Compound & Symmetry & System & Functional & Remark & Result \\
\hline
the reaction MoCl* + H* → Mo* + HCl* on Mo/N-terminated β-Mo2N(001) & - & - & rev-vdW-DF2 & - & Mo–Cl distance in the transition state, breaking bond 3.71 Å; chlorine-hydrogen distance in the activated complex (bond being formed) 1.42 Å; absolute value of the transition-state imaginary frequency, frozen slab 159 cm-1; net QTAIM charge on the adsorbate in the transition state 0.15 e; ZPVE correction to the forward barrier height 0.01 eV \\
α-quartz SiO2 & P3221 & K migration by the interstitial mechanism, path: the lowest for long-range travel along one line, charge +1 & r²SCAN & depends on the cell's size; not checked against measurements & migration volume ΔV$_m$ = ∂E$_m$/∂P 4.0 Å3; slope of migration energy vs. tensile biaxial strain in the (001) plane -29 meV/%; minimum strain derivative of the migration barrier over orientations, uniaxial stress along [100] (tensile strain positive) -64 meV/%; largest (most positive) strain coefficient of the migration energy among orientations, under uniaxial tension along [100] 26 meV/% \\
gaseous SiEt3 & - & name: triethylsilicon & ωB97X-D3(BJ) & - & net atomic charge of silicon in the Hirshfeld scheme 0.26 e; charge per ethyl group (Hirshfeld) -0.09 e; Hirshfeld spin on Si 0.74; Hirshfeld spin population on each ethyl ligand 0.08 \\
dissociation of adsorbed CH$_3$F into adsorbed CH$_3$ and F on W(110) & - & - & rev-vdW-DF2 & this method missed its lab check & E$_a$ from the adsorbed reactant 0.78 eV; energy of the activated complex relative to the reactant in the gas phase 0.44 eV \\
Si-terminated bare CoSi$_2$(111) surface (outermost trilayer Si-Co-Si) & - & surface Si atom (bonded to 3 Co and 2 Si, and to N of the adsorbate; 0.1 Å above the adsorbate-free surface's top heavy atom) beside reacted SiH3(NMe2) (split into C2H8NSi (on Co and Si) and H (on Co and Si)), at a coverage of 0.91/nm² & PBEsol ΔSCF on r2SCAN+rVV10 geometries & its lab check passed, but had no case like this; other products may be lower & binding energy of the Si 2p3/2 photoemission line (zero at the Fermi level, calibrated using one measured line) 99.70 eV; Si 2p3/2 chemical shift referenced to the substrate's own Si 2p3/2 line 0.13 eV \\
gaseous GaMe3 & - & name: trimethylgallium (TMGa) & CCSD(T)//ωB97X-D3(BJ) & not checked against measurements & adiabatic ionization potential 8.67 eV \\
amorphous mixed oxide of indium, gallium and zinc in the atomic proportions 4:2:3 & - & Zn atom (bonded to 4 O; 3.79 Å from the defect) at an O vacancy (charge 0; the missing O was bonded to 2 In, 1 Ga and 1 Zn; nearest metals In at 1.7 Å, Zn at 1.9 Å, In at 2.5 Å, Ga at 2.6 Å and Zn at 3.5 Å) & r²SCAN & not checked against measurements; a learned potential made the glass; it may ionize in a larger cell; with the core hole its sign may differ & initial-state Zn 1s binding energy relative to the average for zinc in the defect-free film 0.09 eV; initial-state contribution to the Zn 1s binding energy shift, referenced to the same atom with no defect present 0.07 eV \\
an isolated pair of neutral Cr and Pd atoms & - & lowest electronic state found, classical scattering by the repulsive part of the potential, by centre-of-mass energy & scalar-relativistic r2SCAN & not checked against measurements & σ$_{MT}$(E = 100 eV) 3.83 Å²; σ$_{MT}$(E = 300 eV) 2.43 Å²; σ$_{MT}$(E = 1000 eV) 1.37 Å²; σ$_{MT}$(E = 3000 eV) 0.724 Å² \\
SiH2(NEt2)2 adsorbed on amorphous Si3N4 with 4.3 NH2 and 4.3 NH per nm² & - & molecular adsorption, coverage 0.43 nm⁻² & HSE06-D3//r2SCAN+rVV10 & not checked against measurements; one small patch, and a learned potential made the glass; the surface is metastable, as it has a lower form & E$_{ad}$ (negative values indicate attraction to the surface) -1.00 eV \\
(0001)-oriented graphite & - & one impact of a neutral 5 eV Ar atom, projectile launched 45° from the normal, aimed to miss one top-layer carbon atom by 1.26 Å and another by 0.43 Å, 0 K substrate, depths taken from the highest host atom, negative above it & r2SCAN molecular dynamics & one trajectory, not a mean & projectile–nearest-atom separation at 98.8 fs 3.06 Å; projectile–nearest-atom separation at 117 fs 3.30 Å; projectile–nearest-atom separation at 135.2 fs 3.54 Å; projectile–nearest-atom separation at 153.3 fs 3.68 Å \\
vacancy-compensated Ga-doped Pca2₁ HfO$_2$, Ga on 18.8% of cation sites and vacancies on 4.69% of O sites & - & no applied stress, one SQS realization with cell contents Hf$_{26}$Ga$_6$O$_{61}$ & r2SCAN+rVV10 & - & density ρ 9.584 g/cc; effective polar optical phonon frequency 297 cm-1 \\
B2 RuAl & Pm-3m & Si on Ru's site & r²SCAN & not checked against measurements & isotropic elastic dipole (positive for lattice expansion) 1.6 eV \\
monoclinic zirconium(IV) oxide & P2$_1$/c & zirconium-site aluminum (Al$_{\mathrm{Zr}}$), each chemical potential set to the energy per atom of the pure element & r2SCAN with HSE06 band edges & not checked against measurements & formation energy with the Fermi level at midgap 3.70 eV; defect charge state q (E$_F$ at midgap) -1 e \\
TaOF + O⁺ + 2e⁻ channel in the electron ionization of gas-phase TaO$_2$F & - & - & PBE0-D3(BJ)//ωB97X-D3(BJ) & not checked against measurements & minimum energy thermochemically required for the reaction at 0 K 20.51 eV \\
F⁻ production by DEA to gas-phase CHFCl$_2$ with CHCl$_2$ as the neutral fragment & - & - & r2SCAN-D4//ωB97X-D3(BJ) & not checked against measurements & minimum energy thermochemically required for the reaction at 0 K 1.19 eV \\
h-BN & P63/mmc & F on N's site & r2SCAN+rVV10 with HSE06 band edges & an unsure finite-size correction; such peaks were too low in GaN & E$_{em}$ (radiative e⁻ capture, initial charge +2) 1.97 eV \\
InGaZnO$_4$ (amorphous) & - & metal with a share of the trapped electrons at interstitial H (charge -1; with two electrons trapped on metals) & HSE06 ΔSCF on r2SCAN geometries & not checked against measurements; a learned potential made the glass; some sites may ionize in a larger cell; some sites aren't minima in HSE06; most sites include a lasting rearrangement of the glass; most sites are probably less stable than at charge +1 & 1-sigma scatter of the In 3d core-electron binding energy shift (ΔCEBE) across 67 sites where the atom concerned is indium 0.32 eV; 1-sigma scatter of the Zn 2p core-electron binding energy shift (ΔCEBE) across 23 sites where the atom concerned is zinc 0.37 eV \\
clean TiN (100) facet & - & tricarbonyl(1,3-cyclohexadiene)ruthenium adsorbed on a full inhibitor layer of acetylacetone (enol) (bound by Hacac → C5H7O2* + ½ H2; 3.4 per nm²), less one molecule per cell,, 1.78 nm² surface unit cell & rev-vdW-DF2//r2SCAN+rVV10 & not checked against measurements; its electronic state is in doubt & adsorption energy for molecular (undissociated) adsorption, negative if favorable -0.37 eV \\
NEt3 adsorbed on hydroxylated monoclinic HfO2(-111), with 2.3 terminal OH and 2.3 bridging OH per nm² & - & molecular adsorption, coverage 0.76 nm⁻² & r2SCAN+rVV10 & - & shortest adsorbate–surface N–Hf distance 2.62 Å; largest adsorption-induced change in C-N bond length 0.037 Å; largest adsorption-induced change in C-H bond length -0.017 Å \\
Ca and Ti co-doped wurtzite AlN (4.17% and 4.17% of cation sites, respectively) & - & zero stress, one Al$_{44}$Ca$_2$Ti$_2$N$_{48}$ SQS supercell, coherent switching path through the planar layered-hexagonal structure & HSE06 on r2SCAN+rVV10 geometries & - & calculated electronic band gap (at the transition state) 2.92 eV \\
Ru(0001) slab with a CHC adsorbate layer & - & 1.02 nm² surface supercell & r2SCAN+rVV10//rev-vdW-DF2 & - & E$_f$ per adsorbate at 7.9 nm⁻² (average, referenced to CH$_4$(g) and H$_2$(g)) 2.81 eV \\
indium monoarsenide (InAs) & - & indium-site zinc (Zn$_{\mathrm{In}}$), -1 charge state, 1 × 10²⁰ defects per cm³, excluding phonon scattering by free carriers & PBEsol (partly with r2SCAN force constants) + T-matrix and Boltzmann transport & the same calculation in r2SCAN missed its lab check on dopants that give free carriers; the defect's scattering is probably a little low; the change in the bonds probably reaches beyond the atoms calculated; the host's gap nearly or wholly closes in this functional & lattice thermal conductivity κ$_L$ at 300 K including only the force-constant perturbation of the defect 19.3 W m-1 K-1 \\
gaseous CoI(CO) & - & name: carbonyliodocobalt & B2GP-PLYP-D3(BJ)//ωB97X-D3(BJ) & not checked against measurements; a ground state's spin is unsure & adiabatic ionization potential 9.03 eV \\
2Ga+1Al-backed N dangling-bond trap near Si$_3$N$_4$ on polar-face Al$_{0.25}$Ga$_{0.75}$N & - & 0.9 Å into the Al0.25Ga0.75N from interface 2, the N face, (000-1), of Al0.25Ga0.75N against Si3N4, total charge 0, reaction: N• + H2 → N-H + H & LC-ωPBE & one path at one site in one model; the released atom ends up bonded, not free; an end point may not be fully relaxed; more than one step, with one saddle converged; the path dips below its end; not checked against measurements & reverse activation energy 0.93 eV \\
near-interface oxygen vacancy in a-SiO$_2$/a-InGaZnO$_4$, structural model 2 & - & 5.4 Å into the amorphous SiO2 from interface 1, total charge 0, reaction: Si-Si + H2O → Si-OH + H-Si & RPBE & one path at one site in one model; may include a change elsewhere in the stack; not checked against measurements & forward barrier height 2.19 eV; reverse activation energy 1.99 eV; reaction energy 0.19 eV \\
amorphous mixed oxide of indium, gallium and zinc in the atomic proportions 10:1:1 & - & O atom (bonded to 3 In; 2.70 Å from the defect) (the higher in coupling of 2 such) at an O vacancy (charge 0; the missing O was bonded to 3 In; nearest metals In at 1.8 Å, In at 2.3 Å, In at 2.3 Å, In at 3.1 Å and In at 3.6 Å) & r²SCAN & such values missed their lab check; a learned potential made the glass; it may ionize in a larger cell & nuclear quadrupole coupling constant C_Q of ¹⁷O 6.03 MHz; asymmetry η$_Q$ of the quadrupole coupling tensor 0.50 \\
*Al(Me-amd)I → *AlI + *Me-amd on IrAl(110) (Al/Ir termination) & - & Me-amd: N,N'-dimethylacetamidinate & rev-vdW-DF2 & DFT didn't follow the whole path & Al–N distance in the transition state, breaking bond 1.91 Å; absolute value of the transition-state imaginary frequency, frozen slab 108 cm-1; net QTAIM charge on the adsorbate in the transition state 0.44 e; ZPVE correction to the forward barrier height 0.01 eV \\
ReO$_2$(NH$_2$) → ReO(NH$_2$) + O (gas phase) & - & - & B2GP-PLYP-D3(BJ)//ωB97X-D3(BJ) & not checked against measurements & bond dissociation energy at 0 K 7.45 eV \\
wz-ZnO with a cation-site Cd concentration of 4.17% & - & no applied stress, one SQS realization with cell contents Zn$_{46}$Cd$_2$O$_{48}$ & GGA-PBEsol & not checked against measurements & c-axis longitudinal speed of sound under open-circuit conditions 6.25 km/s \\
a single Ir adatom on one layer of pseudomorphic Ir on Cu(111) & - & - & r2SCAN+rVV10 & this method missed its lab check on metal adatoms; the adatom is partly embedded, or the surface buckles under it; the added element's arrangement is assumed & adsorption energy relative to the free atom (negative = bound) -5.837 eV \\
thermal ALD of TiAl on Al-terminated γ-TiAl(110) using sequential pulses of TiI4, AlI3 and H2 & - & doses: 10 Pa for 2 s then 100 Pa for 10 s then 100 Pa for 10 s, with 5 s purges & a mean-field microkinetic model on rev-vdW-DF2 (worse than guessing on published processes) & this model missed its lab check; saturation is unsure, as dense layers rebuild the surface; etching; that may be false, as this functional puts deposition too far uphill; the amount may depend on the film's assumed reach & net Al gain per ALD cycle at a substrate temperature of 300 °C -2.1 atoms/nm²; net Ti gain per ALD cycle at a substrate temperature of 300 °C -2.1 atoms/nm²; net Al gain per ALD cycle at a substrate temperature of 400 °C -7.5 atoms/nm²; net Ti gain per ALD cycle at a substrate temperature of 400 °C -7.5 atoms/nm² \\
o-ZrO$_2$ (Pca2₁, polar) with 3.12% of O sites vacant and uncompensated & - & (001)-oriented film, +2% biaxial strain, Zr$_{32}$O$_{62}$ supercell & GGA-PBEsol & not checked against measurements & unit-cell parameter a 5.359 Å; b-axis length 5.153 Å; c 4.985 Å \\